Computed values

Task: estimate the LDA result for zincblende Si0.5Ge0.5(110) surface (21.8 Å film, hydrogen-capped).
Answer: electron affinity 3.84 eV

Task: estimate the PBE result for tetragonal Al3As2Sb(100) surface (space group I-4m2) (4.2 Å film).
Answer: electron affinity 3.68 eV

Q: What does r2SCAN give for rutile HfO2(001) surface (8.0 Å film)?
A: The electron affinity is 1.66 eV.
In the lab, HfO2 (phase not stated) shows an electron affinity of 2.5 eV.

Task: estimate the PW91 result for tetragonal ordered Ba0.5Sr0.5O(110) surface (space group P4/mmm) (10.7 Å film).
Answer: electron affinity 1.16 eV

Task: estimate the rev-vdW-DF2 result for a 2D sheet of trigonal MoSeTe (space group P-3m1) (3 layers) (remark: doubtful).
Answer: electron affinity 4.62 eV

Task: estimate the PBE result for rhombohedral ordered Sn0.5Ge0.5(11-20) surface (space group R-3m) (6.6 Å film, hydrogen-capped).
Answer: electron affinity 3.98 eV

Task: estimate the r2SCAN+D3(BJ) result for a 2D sheet of trigonal ZrSSe (space group P3m1) (2 layers) (remark: doubtful).
Answer: electron affinity 5.13 eV

Q: What does PBE give for trigonal SrMg2Bi2(11-20) surface (space group P-3m1) (9.7 Å film)?
A: The electron affinity is 3.37 eV.

Q: What does HSE06@PBE give for orthorhombic InGaAlP3(010) surface (space group Imm2) (4.0 Å film)?
A: The electron affinity is 3.47 eV.

Task: estimate the PBE result for a 2D sheet of Sc2SeTeS (remark: doubtful).
Answer: electron affinity 5.08 eV

Q: What does HSEsol give for a 2D sheet of ordered PbSnI3.5Br0.5 (remark: doubtful)?
A: The electron affinity is 3.99 eV.

Task: estimate the HSE06@PBE result for the (11-20) surface of MgCdTe2 (space group P3m1) (4.6 Å film).
Answer: electron affinity 2.93 eV